Relaxed structures from a DFT study of Mn substituting for Al at the coincidence interface of RuAl(110) with O-terminated α-quartz SiO2(0001)

They can include metastable forms and reference structures, such as a clean host or a free molecule. Learned potentials proposed many of the starting structures, and made any amorphous part.

A periodic cell (Al65MnO72Ru66Si30, net moment 1.9 μB), relaxed in r2SCAN with the first 38 atoms held:
234
Lattice="0 8.4365 0 -14.9137 0 0 -0.4803 -0.4658 24.4985" pbc="T T T"
Si -7.204 1.386 21.048
Si -12.244 1.448 21.085
Si -4.684 5.603 21.059
Si -9.737 5.685 21.062
Si -2.287 1.564 21.209
Si -14.626 5.866 21.15
O -5.94 1.934 21.897
O -3.353 5.96 21.913
O -13.342 0.714 22.037
O -10.944 1.733 22.004
O -10.786 4.905 22.041
O -5.75 5.009 22.131
O -13.321 6.007 22.081
O -8.534 6.11 22.073
O -8.107 0.61 22.187
O -1.005 1.626 22.215
O -3.445 1.168 22.319
O -0.766 5.387 22.341
Al -2.356 5.418 23.339
Al -5.171 1.172 23.378
Al -14.395 1.254 23.397
Ru -10.044 3.383 23.498
Ru -6.549 3.363 23.513
Al -11.093 0.989 23.643
Al -8.234 5.227 23.639
Al -11.251 5.661 23.627
Ru -9.485 7.542 23.556
Ru -12.856 7.611 23.581
Ru -3.693 7.573 23.608
Al -8.305 1.555 23.715
Ru -0.801 3.388 23.709
Al -14.129 5.356 23.68
Ru -6.838 7.683 23.672
Al -2.236 1.227 23.808
Ru -3.743 3.349 23.796
Al -5.337 5.646 23.759
Ru -0.823 7.485 23.801
Ru -12.723 3.238 23.884
Ru -6.243 1.714 1.102
Ru -12.248 1.818 1.055
Ru -3.242 5.907 1.11
Ru -9.247 5.954 1.14
Ru -0.344 6.005 1.146
Ru -9.262 1.723 1.183
Ru -0.248 1.697 1.197
Ru -3.341 1.759 1.183
Al -7.769 3.84 1.165
Al -4.846 3.866 1.246
Ru -12.219 5.902 1.168
Ru -6.303 5.962 1.179
Al -10.742 8.045 1.157
Al -4.76 8.051 1.199
Al -1.741 3.815 1.296
Al -13.835 3.885 1.336
Al -10.625 3.864 1.321
Al -13.649 8.055 1.258
Al -7.781 8.063 1.257
Al -1.865 8.101 1.276
Al -13.693 1.723 3.325
Al -10.76 1.736 3.316
Al -7.736 1.712 3.288
Al -4.819 1.739 3.303
Al -1.79 1.721 3.299
Ru -12.232 3.838 3.342
Ru -3.292 3.83 3.31
Ru -6.296 3.852 3.292
Al -10.724 5.935 3.319
Al -4.754 5.941 3.27
Al -13.729 5.95 3.321
Al -7.792 5.962 3.308
Al -1.802 5.952 3.312
Ru -12.208 8.047 3.307
Ru -6.262 8.047 3.318
Ru -9.267 8.062 3.307
Ru -3.309 8.063 3.31
Ru -0.293 8.053 3.303
Ru -9.219 3.82 3.352
Ru -0.309 3.835 3.381
Ru -6.271 1.731 5.428
Ru -3.298 1.73 5.389
Ru -0.283 1.733 5.431
Al -10.775 3.826 5.436
Al -7.72 3.838 5.434
Al -4.788 3.845 5.385
Al -1.827 3.836 5.436
Ru -0.313 5.935 5.438
Ru -6.263 5.952 5.395
Ru -3.281 5.956 5.405
Al -13.753 8.039 5.396
Al -10.708 8.051 5.412
Al -7.788 8.057 5.413
Al -4.77 8.061 5.425
Al -1.777 8.064 5.384
Ru -12.241 1.696 5.473
Ru -9.249 1.742 5.45
Al -13.679 3.838 5.468
Ru -9.254 5.919 5.461
Ru -12.226 5.952 5.472
Al -1.815 1.748 7.437
Al -10.776 1.713 7.526
Al -7.745 1.701 7.53
Al -4.742 1.736 7.532
Ru -0.292 3.827 7.541
Ru -3.346 3.853 7.51
Al -13.764 5.903 7.518
Al -7.728 5.977 7.483
Al -4.76 5.975 7.462
Ru -12.274 8.028 7.549
Ru -6.275 8.077 7.507
Ru -3.212 8.065 7.494
Al -13.717 1.746 7.582
Ru -9.215 3.821 7.589
Ru -6.284 3.829 7.584
Al -10.742 5.922 7.551
Al -1.802 5.951 7.558
Ru -9.325 8.049 7.64
Ru -0.273 8.057 7.595
Ru -12.167 3.813 7.75
Al -4.703 8.194 9.426
Al -1.86 3.97 9.459
Ru -9.305 1.652 9.608
Ru -6.214 5.949 9.597
Ru -9.164 6.013 9.616
Ru -0.432 1.697 9.662
Ru -6.219 1.778 9.718
Mn -13.943 3.768 9.73
Al -4.747 3.823 9.687
Ru -7.808 3.879 9.682
Ru -12.339 5.82 9.668
Ru -13.624 8.033 9.674
Ru -10.995 8.02 9.728
Al -1.807 7.975 9.687
Al -7.567 8.087 9.659
Ru -3.119 1.777 9.758
Ru -0.289 5.937 9.782
Ru -3.404 6.015 9.764
Ru -12.243 1.754 9.852
Ru -10.395 3.874 9.853
Al -7.815 1.848 11.524
Ru -12.219 3.657 11.489
Ru -9.274 7.885 11.48
Al -10.828 5.948 11.63
Al -4.882 6.729 11.609
Al -4.659 1.572 11.704
Al -1.455 2.617 11.73
Al -1.965 5.673 11.722
Al -14.053 1.124 11.76
Al -7.593 5.947 11.752
Al -10.502 1.819 11.935
Al -13.61 6.326 11.94
O -4.651 -0.029 12.654
O -2.255 4.001 12.657
O -7.619 4.569 12.812
O -14.468 8.031 12.793
O -8.937 2.41 12.882
O -13.549 4.669 12.861
O -11.986 6.674 12.937
O -6.291 6.704 12.88
O -14.912 2.389 12.958
O -10.456 0.403 13.069
O -4.53 2.67 13.057
O -1.802 6.663 13.135
Si -3.471 3.625 13.746
Si -8.417 3.655 13.812
Si -0.818 7.691 13.832
Si -5.72 7.916 13.809
Si -14.067 3.502 13.866
Si -11.256 7.741 13.94
O -1.671 0.547 14.341
O -6.81 0.563 14.294
O -4.184 4.964 14.308
O -9.656 4.426 14.529
O -12.919 2.696 14.711
O -12.366 0.109 14.793
O -14.985 4.318 14.916
O -10.241 6.964 14.943
O -2.729 2.888 14.978
O -7.463 3.024 14.967
O -15.04 7.01 15.127
O -4.982 7.316 15.108
Si -12.349 1.483 15.643
Si -2.117 1.522 15.56
Si -7.09 1.576 15.562
Si -9.684 5.615 15.639
Si -4.488 5.859 15.625
Si -14.665 5.619 15.831
O -10.84 1.768 16.155
O -13.099 5.676 16.213
O -8.185 5.839 16.21
O -5.737 1.692 16.422
O -0.807 1.894 16.412
O -3.111 6.042 16.44
O -8.316 1.028 16.464
O -3.213 0.867 16.552
O -5.638 5.221 16.572
O -13.267 1.227 16.942
O -10.635 5.17 16.867
Si -9.713 1.317 17.242
O -0.613 5.449 17.174
Si -7.072 5.414 17.316
Si -4.567 1.145 17.391
Si -12.111 5.423 17.465
Si -14.735 1.391 17.574
Si -2.149 5.55 17.633
O -10.126 -0.049 18.014
O -4.996 -0.245 18.074
O -7.475 4.044 18.08
O -2.6 4.09 18.124
O -0.367 -0.002 18.178
O -9.562 2.511 18.319
O -12.613 4.117 18.272
O -6.994 6.582 18.432
O -12.102 6.701 18.453
O -4.341 2.222 18.58
O -14.671 2.493 18.749
O -2.197 6.615 18.847
Si -8.568 3.481 19.149
Si -6.029 7.631 19.183
Si -11.099 7.764 19.156
Si -3.541 3.44 19.251
Si -13.641 3.56 19.386
Si -1.228 7.787 19.378
O -6.891 0.395 19.812
O -11.963 0.53 19.789
O -4.533 4.554 19.836
O -9.348 4.718 19.821
O -14.522 4.761 19.998
O -2.173 0.452 20.067
O -10.297 7.033 20.349
O -7.911 2.66 20.361
O -5.216 6.969 20.394
O -2.616 2.958 20.496
O -15.123 7.243 20.502
O -12.824 2.869 20.581

A periodic cell (Al65MnO72Ru66Si30, net moment 4.4 μB), relaxed in r2SCAN with the first 38 atoms held:
234
Lattice="0 8.4365 0 -14.9137 0 0 -0.4803 -0.4658 24.4985" pbc="T T T"
Si -7.204 1.386 21.048
Si -12.244 1.448 21.085
Si -4.684 5.603 21.059
Si -9.737 5.685 21.062
Si -2.287 1.564 21.209
Si -14.626 5.866 21.15
O -5.94 1.934 21.897
O -3.353 5.96 21.913
O -13.342 0.714 22.037
O -10.944 1.733 22.004
O -10.786 4.905 22.041
O -5.75 5.009 22.131
O -13.321 6.007 22.081
O -8.534 6.11 22.073
O -8.107 0.61 22.187
O -1.005 1.626 22.215
O -3.445 1.168 22.319
O -0.766 5.387 22.341
Al -2.356 5.418 23.339
Al -5.171 1.172 23.378
Al -14.395 1.254 23.397
Ru -10.044 3.383 23.498
Ru -6.549 3.363 23.513
Al -11.093 0.989 23.643
Al -8.234 5.227 23.639
Al -11.251 5.661 23.627
Ru -9.485 7.542 23.556
Ru -12.856 7.611 23.581
Ru -3.693 7.573 23.608
Al -8.305 1.555 23.715
Ru -0.801 3.388 23.709
Al -14.129 5.356 23.68
Ru -6.838 7.683 23.672
Al -2.236 1.227 23.808
Ru -3.743 3.349 23.796
Al -5.337 5.646 23.759
Ru -0.823 7.485 23.801
Ru -12.723 3.238 23.884
Ru -6.24 1.714 1.101
Ru -12.246 1.819 1.055
Ru -3.239 5.908 1.109
Ru -9.245 5.956 1.14
Ru -0.341 6.009 1.146
Ru -9.26 1.723 1.183
Ru -0.243 1.698 1.197
Ru -3.338 1.761 1.181
Al -7.768 3.841 1.163
Al -4.844 3.868 1.244
Ru -12.215 5.905 1.168
Ru -6.302 5.965 1.179
Al -10.739 8.047 1.156
Al -4.757 8.052 1.199
Al -1.736 3.818 1.294
Al -13.833 3.888 1.334
Al -10.622 3.865 1.318
Al -13.645 8.057 1.258
Al -7.781 8.064 1.259
Al -1.861 8.104 1.275
Al -13.682 1.726 3.33
Al -10.755 1.74 3.316
Al -7.736 1.716 3.29
Al -4.809 1.74 3.301
Al -1.784 1.724 3.295
Ru -12.228 3.841 3.337
Ru -9.216 3.824 3.347
Ru -3.284 3.833 3.304
Ru -6.29 3.852 3.285
Al -10.72 5.937 3.32
Al -4.749 5.943 3.268
Al -13.722 5.953 3.32
Al -7.789 5.965 3.307
Al -1.795 5.955 3.31
Ru -12.201 8.049 3.307
Ru -6.258 8.05 3.317
Ru -9.265 8.065 3.311
Ru -3.302 8.064 3.308
Ru -0.286 8.057 3.3
Ru -0.302 3.837 3.381
Ru -6.261 1.733 5.42
Ru -3.283 1.734 5.387
Ru -0.278 1.733 5.423
Al -10.775 3.833 5.425
Al -7.715 3.84 5.417
Al -4.773 3.848 5.368
Al -1.817 3.841 5.434
Ru -0.303 5.946 5.435
Ru -6.257 5.956 5.391
Ru -3.273 5.96 5.402
Al -13.742 8.047 5.399
Al -10.698 8.052 5.426
Al -7.786 8.062 5.415
Al -4.76 8.065 5.421
Al -1.771 8.068 5.381
Ru -12.222 1.693 5.484
Ru -9.251 1.746 5.458
Al -13.667 3.838 5.462
Ru -9.247 5.924 5.464
Ru -12.221 5.961 5.471
Al -7.737 1.701 7.506
Al -4.725 1.735 7.515
Al -1.796 1.752 7.457
Ru -6.261 3.838 7.543
Ru -0.297 3.839 7.511
Ru -3.339 3.862 7.502
Al -13.751 5.908 7.526
Al -7.726 5.98 7.478
Al -4.749 5.983 7.467
Ru -6.267 8.073 7.497
Ru -3.202 8.07 7.489
Al -10.754 1.715 7.585
Al -13.719 1.755 7.566
Ru -9.219 3.819 7.563
Al -10.738 5.926 7.556
Al -1.791 5.957 7.561
Ru -12.258 8.033 7.564
Ru -0.261 8.059 7.581
Ru -12.148 3.812 7.707
Ru -9.311 8.053 7.676
Al -4.698 8.193 9.42
Al -1.844 3.964 9.451
Al -13.929 3.827 9.626
Ru -7.78 3.902 9.617
Ru -6.219 5.949 9.599
Ru -9.169 6.025 9.641
Ru -9.186 1.63 9.675
Ru -0.382 1.714 9.671
Ru -6.221 1.799 9.66
Ru -3.132 1.781 9.748
Al -4.735 3.836 9.677
Ru -12.31 5.837 9.682
Ru -13.611 8.037 9.684
Al -1.785 8.008 9.677
Al -7.513 8.1 9.697
Ru -10.379 3.855 9.839
Ru -3.387 6.022 9.761
Ru -0.293 5.96 9.79
Ru -10.992 8.063 9.751
Ru -12.278 1.783 9.868
Ru -12.243 3.604 11.489
Ru -9.244 7.791 11.497
Al -4.913 6.703 11.598
Al -4.661 1.547 11.675
Mn -7.677 2.304 11.665
Al -1.495 2.576 11.721
Al -1.972 5.657 11.727
Al -10.844 5.893 11.656
Al -14.082 1.101 11.785
Al -7.575 5.802 11.769
Al -10.487 1.798 11.947
Al -13.625 6.289 11.935
O -4.742 -0.062 12.625
O -2.287 3.973 12.648
O -7.597 4.338 12.781
O -13.582 4.638 12.843
O -14.491 8.005 12.798
O -6.338 6.619 12.921
O -10.473 0.318 12.998
O -14.941 2.365 12.978
O -4.567 2.641 13.044
O -11.99 6.615 12.978
O -9.217 2.454 13.06
O -1.817 6.627 13.157
Si -3.503 3.599 13.735
Si -0.836 7.667 13.84
Si -5.782 7.877 13.805
Si -14.099 3.493 13.869
Si -8.523 3.64 13.894
Si -11.284 7.735 13.941
O -6.857 0.548 14.289
O -1.699 0.522 14.339
O -4.216 4.936 14.309
O -9.64 4.599 14.546
O -12.401 0.151 14.734
O -12.932 2.722 14.719
O -15.007 4.323 14.917
O -2.758 2.863 14.965
O -7.564 3.001 15.04
O -10.278 7.065 15.027
O -15.049 7.01 15.143
O -5.007 7.302 15.097
Si -12.364 1.495 15.63
Si -7.132 1.543 15.577
Si -2.137 1.506 15.555
Si -4.507 5.847 15.619
Si -9.687 5.726 15.707
Si -14.677 5.615 15.839
O -10.85 1.758 16.15
O -13.109 5.672 16.222
O -8.186 5.927 16.27
O -5.76 1.672 16.407
O -0.823 1.883 16.402
O -3.127 6.034 16.43
O -8.332 0.97 16.495
O -3.23 0.858 16.555
O -5.656 5.218 16.577
O -13.279 1.22 16.928
O -10.636 5.215 16.91
Si -9.736 1.293 17.247
O -0.627 5.443 17.18
Si -7.075 5.42 17.344
Si -4.588 1.14 17.385
Si -12.13 5.426 17.483
Si -14.747 1.387 17.564
Si -2.166 5.548 17.629
O -10.165 -0.073 18.008
O -5.012 -0.251 18.07
O -7.506 4.036 18.064
O -2.618 4.088 18.119
O -0.376 -0.006 18.172
O -9.579 2.488 18.324
O -12.618 4.105 18.27
O -6.976 6.547 18.495
O -12.149 6.694 18.485
O -4.365 2.224 18.569
O -14.679 2.49 18.739
O -2.213 6.618 18.839
Si -8.585 3.47 19.146
Si -3.558 3.436 19.247
Si -6.019 7.629 19.203
Si -11.125 7.752 19.165
Si -13.649 3.553 19.385
Si -1.236 7.783 19.374
O -6.89 0.393 19.817
O -11.973 0.53 19.791
O -4.544 4.556 19.832
O -9.357 4.71 19.823
O -14.525 4.756 20
O -2.174 0.451 20.067
O -10.305 7.029 20.349
O -7.913 2.656 20.355
O -5.19 6.987 20.411
O -2.63 2.953 20.489
O -15.128 7.237 20.494
O -12.83 2.865 20.58

A periodic cell (Al65MnO72Ru66Si30, net moment 4.5 μB), relaxed in r2SCAN with the first 38 atoms held:
234
Lattice="0 8.4365 0 -14.9137 0 0 -0.4803 -0.4658 24.4985" pbc="T T T"
Si -7.204 1.386 21.048
Si -12.244 1.448 21.085
Si -4.684 5.603 21.059
Si -9.737 5.685 21.062
Si -2.287 1.564 21.209
Si -14.626 5.866 21.15
O -5.94 1.934 21.897
O -3.353 5.96 21.913
O -13.342 0.714 22.037
O -10.944 1.733 22.004
O -10.786 4.905 22.041
O -5.75 5.009 22.131
O -13.321 6.007 22.081
O -8.534 6.11 22.073
O -8.107 0.61 22.187
O -1.005 1.626 22.215
O -3.445 1.168 22.319
O -0.766 5.387 22.341
Al -2.356 5.418 23.339
Al -5.171 1.172 23.378
Al -14.395 1.254 23.397
Ru -10.044 3.383 23.498
Ru -6.549 3.363 23.513
Al -11.093 0.989 23.643
Al -8.234 5.227 23.639
Al -11.251 5.661 23.627
Ru -9.485 7.542 23.556
Ru -12.856 7.611 23.581
Ru -3.693 7.573 23.608
Al -8.305 1.555 23.715
Ru -0.801 3.388 23.709
Al -14.129 5.356 23.68
Ru -6.838 7.683 23.672
Al -2.236 1.227 23.808
Ru -3.743 3.349 23.796
Al -5.337 5.646 23.759
Ru -0.823 7.485 23.801
Ru -12.723 3.238 23.884
Ru -6.24 1.716 1.103
Ru -12.248 1.821 1.053
Ru -3.242 5.91 1.11
Ru -9.245 5.958 1.141
Ru -0.343 6.011 1.147
Ru -9.261 1.726 1.182
Ru -0.248 1.7 1.198
Ru -3.341 1.762 1.183
Al -7.767 3.842 1.164
Al -4.847 3.87 1.248
Ru -12.217 5.906 1.167
Ru -6.303 5.966 1.179
Al -10.739 8.048 1.155
Al -4.76 8.053 1.201
Al -1.739 3.82 1.298
Al -13.836 3.89 1.335
Al -10.622 3.868 1.318
Al -13.648 8.06 1.256
Al -7.78 8.067 1.259
Al -1.865 8.105 1.276
Al -13.695 1.732 3.327
Al -10.754 1.743 3.314
Al -7.735 1.719 3.289
Al -4.812 1.746 3.311
Al -1.792 1.73 3.303
Ru -12.229 3.845 3.333
Ru -9.215 3.828 3.349
Ru -3.291 3.838 3.312
Ru -6.294 3.857 3.292
Al -10.723 5.941 3.318
Al -4.755 5.948 3.272
Al -13.725 5.958 3.319
Al -7.788 5.969 3.309
Al -1.801 5.96 3.309
Ru -12.205 8.055 3.302
Ru -9.265 8.067 3.309
Ru -6.26 8.055 3.321
Ru -3.307 8.07 3.31
Ru -0.293 8.062 3.301
Ru -0.309 3.843 3.383
Ru -6.27 1.739 5.429
Ru -3.291 1.738 5.406
Ru -0.288 1.733 5.436
Al -10.772 3.837 5.423
Al -7.716 3.848 5.432
Al -1.825 3.846 5.435
Al -4.789 3.853 5.385
Ru -6.26 5.963 5.398
Ru -3.276 5.972 5.406
Ru -0.313 5.962 5.433
Al -13.747 8.053 5.394
Al -10.708 8.06 5.416
Al -7.785 8.066 5.418
Al -4.767 8.073 5.429
Al -1.78 8.077 5.387
Ru -12.235 1.703 5.462
Ru -9.246 1.751 5.455
Al -13.674 3.848 5.453
Ru -9.25 5.93 5.461
Ru -12.223 5.967 5.466
Al -10.782 1.72 7.532
Al -7.741 1.709 7.536
Al -4.745 1.747 7.532
Al -1.805 1.769 7.492
Ru -3.353 3.869 7.506
Ru -0.296 3.852 7.5
Al -13.756 5.918 7.513
Al -7.729 5.989 7.485
Al -4.757 5.988 7.462
Ru -6.268 8.085 7.512
Ru -3.189 8.077 7.515
Al -13.712 1.767 7.552
Ru -9.209 3.83 7.584
Ru -6.288 3.84 7.587
Al -10.74 5.936 7.553
Al -1.799 5.961 7.571
Ru -12.28 8.039 7.55
Ru -9.328 8.062 7.648
Ru -0.289 8.068 7.619
Ru -12.144 3.827 7.693
Al -1.84 3.948 9.442
Al -4.687 8.194 9.436
Ru -9.3 1.658 9.611
Al -13.901 3.837 9.607
Ru -9.165 6.024 9.618
Ru -6.214 5.96 9.596
Ru -6.221 1.783 9.719
Ru -3.175 1.815 9.75
Ru -0.344 1.758 9.652
Al -4.767 3.841 9.695
Ru -7.825 3.883 9.686
Ru -12.324 5.849 9.672
Ru -13.644 8.042 9.679
Ru -11.006 8.049 9.733
Al -7.562 8.092 9.664
Ru -10.397 3.873 9.835
Ru -0.295 5.95 9.778
Ru -3.391 6.001 9.752
Mn -1.784 8.068 9.798
Ru -12.275 1.779 9.868
Al -7.805 1.854 11.525
Ru -12.217 3.613 11.49
Ru -9.283 7.888 11.472
Al -10.821 5.921 11.633
Al -4.87 6.725 11.606
Al -4.646 1.566 11.719
Al -1.538 2.536 11.697
Al -1.971 5.644 11.724
Al -14.112 1.092 11.781
Al -7.589 5.944 11.751
Al -13.61 6.286 11.937
Al -10.49 1.825 11.968
O -2.273 3.969 12.642
O -4.648 -0.038 12.659
O -7.629 4.57 12.816
O -14.482 7.998 12.808
O -8.918 2.395 12.896
O -13.567 4.632 12.854
O -11.981 6.644 12.942
O -6.285 6.694 12.878
O -14.947 2.357 12.962
O -10.457 0.386 13.075
O -4.556 2.659 13.079
O -1.813 6.628 13.144
Si -3.477 3.609 13.748
Si -8.408 3.648 13.823
Si -0.832 7.657 13.845
Si -5.718 7.904 13.811
Si -14.098 3.471 13.861
Si -11.255 7.72 13.942
O -6.808 0.551 14.299
O -4.177 4.953 14.315
O -1.687 0.513 14.35
O -9.651 4.405 14.546
O -12.941 2.666 14.698
O -12.365 0.085 14.798
O -14.997 4.299 14.92
O -10.234 6.947 14.942
O -2.728 2.868 14.974
O -7.444 3.021 14.97
O -15.052 6.986 15.142
O -4.979 7.305 15.111
Si -12.355 1.467 15.637
Si -2.119 1.505 15.562
Si -7.086 1.568 15.562
Si -9.679 5.603 15.647
Si -4.481 5.85 15.63
Si -14.667 5.594 15.838
O -10.846 1.764 16.148
O -13.099 5.655 16.212
O -8.179 5.831 16.213
O -5.736 1.681 16.428
O -0.804 1.879 16.406
O -3.103 6.038 16.442
O -8.32 1.03 16.46
O -3.211 0.86 16.566
O -5.63 5.215 16.582
O -13.266 1.215 16.942
O -10.631 5.167 16.877
Si -9.718 1.317 17.236
O -0.608 5.427 17.186
Si -7.066 5.407 17.321
Si -4.567 1.138 17.399
Si -12.11 5.417 17.467
Si -14.734 1.384 17.572
Si -2.146 5.541 17.637
O -10.13 -0.049 18.011
O -4.995 -0.253 18.079
O -7.473 4.038 18.083
O -2.606 4.083 18.124
O -0.368 -0.007 18.18
O -9.566 2.511 18.315
O -12.608 4.114 18.28
O -6.994 6.575 18.438
O -12.106 6.702 18.449
O -4.347 2.216 18.588
O -14.671 2.492 18.743
O -2.194 6.608 18.851
Si -8.571 3.478 19.148
Si -6.031 7.627 19.187
Si -11.101 7.763 19.153
Si -3.546 3.437 19.254
Si -13.643 3.558 19.386
Si -1.229 7.784 19.38
O -6.893 0.393 19.813
O -11.963 0.529 19.79
O -4.535 4.554 19.836
O -9.348 4.716 19.823
O -14.524 4.759 20
O -2.174 0.451 20.067
O -10.298 7.031 20.346
O -7.915 2.657 20.361
O -5.217 6.97 20.4
O -2.618 2.959 20.498
O -15.123 7.244 20.505
O -12.829 2.867 20.584

A periodic cell (Al65MnO72Ru66Si30, net moment 2.7 μB), relaxed in r2SCAN with the first 38 atoms held:
234
Lattice="0 8.4365 0 -14.9137 0 0 -0.4803 -0.4658 24.4985" pbc="T T T"
Si -7.204 1.386 21.048
Si -12.244 1.448 21.085
Si -4.684 5.603 21.059
Si -9.737 5.685 21.062
Si -2.287 1.564 21.209
Si -14.626 5.866 21.15
O -5.94 1.934 21.897
O -3.353 5.96 21.913
O -13.342 0.714 22.037
O -10.944 1.733 22.004
O -10.786 4.905 22.041
O -5.75 5.009 22.131
O -13.321 6.007 22.081
O -8.534 6.11 22.073
O -8.107 0.61 22.187
O -1.005 1.626 22.215
O -3.445 1.168 22.319
O -0.766 5.387 22.341
Al -2.356 5.418 23.339
Al -5.171 1.172 23.378
Al -14.395 1.254 23.397
Ru -10.044 3.383 23.498
Ru -6.549 3.363 23.513
Al -11.093 0.989 23.643
Al -8.234 5.227 23.639
Al -11.251 5.661 23.627
Ru -9.485 7.542 23.556
Ru -12.856 7.611 23.581
Ru -3.693 7.573 23.608
Al -8.305 1.555 23.715
Ru -0.801 3.388 23.709
Al -14.129 5.356 23.68
Ru -6.838 7.683 23.672
Al -2.236 1.227 23.808
Ru -3.743 3.349 23.796
Al -5.337 5.646 23.759
Ru -0.823 7.485 23.801
Ru -12.723 3.238 23.884
Ru -6.244 1.719 1.102
Ru -12.248 1.822 1.053
Ru -3.244 5.911 1.108
Ru -9.247 5.959 1.139
Ru -0.345 6.012 1.144
Ru -9.263 1.727 1.182
Ru -0.248 1.701 1.196
Ru -3.343 1.764 1.181
Al -7.77 3.844 1.162
Al -4.849 3.871 1.245
Ru -12.218 5.906 1.166
Ru -6.305 5.968 1.178
Al -10.742 8.05 1.155
Al -4.762 8.056 1.197
Al -1.742 3.821 1.294
Al -13.837 3.891 1.333
Al -10.624 3.869 1.318
Al -13.649 8.061 1.255
Al -7.783 8.069 1.257
Al -1.866 8.107 1.274
Al -13.693 1.729 3.322
Al -10.759 1.742 3.314
Al -7.74 1.719 3.289
Al -4.82 1.746 3.303
Al -1.796 1.727 3.294
Ru -12.233 3.842 3.335
Ru -9.219 3.827 3.349
Ru -3.296 3.837 3.306
Ru -6.3 3.858 3.29
Al -10.725 5.94 3.315
Al -4.759 5.947 3.266
Al -13.728 5.955 3.313
Al -7.794 5.97 3.305
Al -1.806 5.959 3.304
Ru -12.208 8.052 3.302
Ru -9.27 8.068 3.308
Ru -6.266 8.055 3.317
Ru -3.313 8.069 3.305
Ru -0.294 8.06 3.297
Ru -0.311 3.84 3.378
Ru -6.276 1.739 5.426
Ru -3.299 1.739 5.389
Ru -0.291 1.731 5.42
Al -10.778 3.833 5.426
Al -7.722 3.846 5.433
Al -1.831 3.843 5.43
Al -4.795 3.852 5.381
Ru -0.317 5.947 5.421
Ru -6.268 5.963 5.392
Ru -3.287 5.963 5.395
Al -13.751 8.046 5.395
Al -10.712 8.057 5.418
Al -7.795 8.067 5.416
Al -4.772 8.071 5.42
Al -1.788 8.07 5.375
Ru -12.241 1.695 5.467
Ru -9.254 1.751 5.456
Al -13.679 3.84 5.456
Ru -9.254 5.927 5.458
Ru -12.227 5.961 5.459
Al -10.787 1.714 7.536
Al -7.747 1.71 7.533
Al -4.746 1.747 7.529
Al -1.814 1.755 7.452
Ru -0.313 3.835 7.501
Ru -3.357 3.865 7.502
Al -13.769 5.904 7.493
Al -10.735 5.929 7.542
Al -7.732 5.988 7.483
Al -4.764 5.986 7.456
Al -1.812 5.958 7.54
Ru -6.276 8.088 7.502
Ru -3.216 8.076 7.488
Al -13.728 1.756 7.555
Ru -9.217 3.83 7.589
Ru -6.29 3.84 7.585
Ru -12.283 8.017 7.566
Ru -0.277 8.058 7.573
Ru -12.157 3.822 7.694
Ru -9.333 8.059 7.65
Al -1.858 3.972 9.442
Al -4.706 8.209 9.422
Ru -9.297 1.666 9.612
Al -13.942 3.826 9.623
Ru -12.337 5.844 9.621
Ru -9.168 6.042 9.624
Ru -6.214 5.961 9.592
Ru -0.401 1.722 9.662
Ru -6.219 1.798 9.716
Al -4.745 3.84 9.688
Ru -7.826 3.9 9.683
Ru -0.301 5.963 9.726
Al -1.8 8.013 9.675
Ru -13.655 8.062 9.677
Al -7.55 8.103 9.654
Ru -3.136 1.793 9.759
Ru -10.403 3.879 9.846
Ru -3.403 6.031 9.755
Ru -11.034 8.065 9.76
Ru -12.292 1.796 9.865
Al -7.798 1.883 11.526
Ru -12.217 3.607 11.491
Ru -9.257 7.928 11.456
Al -10.822 5.949 11.611
Al -4.879 6.747 11.605
Al -4.657 1.581 11.715
Al -1.51 2.607 11.725
Al -1.984 5.674 11.711
Al -7.582 5.96 11.747
Al -14.109 1.144 11.79
Mn -13.635 6.334 11.901
Al -10.475 1.836 11.981
O -2.283 4.013 12.646
O -4.644 -0.023 12.659
O -7.61 4.586 12.812
O -8.91 2.428 12.895
O -13.413 4.508 12.91
O -6.286 6.715 12.878
O -14.511 8.173 12.851
O -14.983 2.4 12.96
O -11.781 6.576 13.013
O -10.413 0.408 13.092
O -4.538 2.671 13.076
O -1.75 6.658 13.109
Si -3.475 3.63 13.757
Si -8.392 3.673 13.826
Si -0.821 7.715 13.846
Si -5.713 7.919 13.816
Si -14.082 3.437 13.904
Si -11.146 7.708 13.979
O -6.8 0.569 14.301
O -4.185 4.971 14.319
O -1.745 0.517 14.371
O -9.628 4.439 14.55
O -12.994 2.562 14.746
O -12.298 0.015 14.835
O -14.979 4.327 14.91
O -2.721 2.897 14.985
O -7.431 3.036 14.97
O -10.088 7.014 15.002
O -15.04 7.018 15.135
O -4.983 7.314 15.119
Si -2.122 1.528 15.577
Si -7.081 1.583 15.566
Si -4.469 5.865 15.64
Si -12.352 1.392 15.672
Si -9.631 5.619 15.671
Si -14.654 5.624 15.826
O -10.854 1.754 16.178
O -13.088 5.67 16.212
O -8.131 5.794 16.245
O -5.732 1.693 16.434
O -0.781 1.88 16.393
O -3.081 6.056 16.434
O -8.314 1.045 16.462
O -3.204 0.898 16.599
O -5.588 5.214 16.616
O -10.617 5.185 16.875
O -13.262 1.13 16.976
Si -9.708 1.32 17.248
O -0.598 5.444 17.176
Si -4.571 1.154 17.415
Si -7.025 5.389 17.356
Si -12.099 5.426 17.463
Si -14.733 1.369 17.575
Si -2.134 5.542 17.631
O -10.104 -0.045 18.034
O -4.992 -0.245 18.085
O -7.43 4.021 18.121
O -2.605 4.081 18.11
O -0.403 -0.004 18.185
O -9.553 2.523 18.316
O -12.598 4.122 18.276
O -6.974 6.564 18.465
O -12.094 6.707 18.451
O -4.362 2.227 18.609
O -14.657 2.492 18.732
O -2.197 6.59 18.861
Si -8.561 3.479 19.159
Si -6.021 7.632 19.198
Si -11.094 7.766 19.159
Si -3.539 3.444 19.252
Si -13.635 3.561 19.38
Si -1.244 7.776 19.389
O -6.891 0.4 19.81
O -11.961 0.531 19.791
O -4.525 4.565 19.832
O -9.34 4.724 19.819
O -14.519 4.759 19.998
O -2.192 0.439 20.079
O -7.931 2.656 20.384
O -10.301 7.034 20.358
O -5.209 6.981 20.415
O -2.607 2.959 20.492
O -15.127 7.244 20.508
O -12.827 2.868 20.581
